Simulation summary

compound & system & functional & remark & electric quadrupole coupling constant C_Q of the O-17 nucleus [MHz] \\
\hline
amorphous InGaZnO4 & O atom (bonded to 2 In and 2 Zn; 3.32 Å from the defect) at interstitial H (charge -1; as a hydroxyl; nearest metals Ga at 2.4 Å, Ga at 2.5 Å, Zn at 2.8 Å, Ga at 2.9 Å and Ga at 3.1 Å) & HSE06 on r²SCAN geometries & such values missed their lab check; a learned potential made the glass; metals trap two of the electrons, and in HSE06 such forms are almost never as stable as charge +1 & 2.53 \\